Compound & Symmetry & Method & Result \\
\hline
tetragonal Zn₄As₂IBr & I-4, No. 82 & M06-SX & theoretical smallest direct gap 2.317 eV \\
orthorhombic Ti₅Ru & Cmmm, No. 65 & r2SCAN & energy of formation -0.28 eV/atom \\